First-principles data

beta-Ga2O3 (C2/m), vacancy of O next to interstitial H, on the O site with 3 Ga neighbours at a mean 1.91 Å, net spin 0 μB at charge +3 and 1 μB at charge +2, in a metastable form at charge +3 | DFT-r2SCAN (remark: it has rearranged away from the named sites; one charge is never the lowest (negative U); the pair isn't bound at some charges; one vibration describes it poorly; from an extrapolated curve; such values missed their lab check) | Huang–Rhys factor for lattice relaxation after the charge-state change +3 → +2, evaluated in charge state +2 56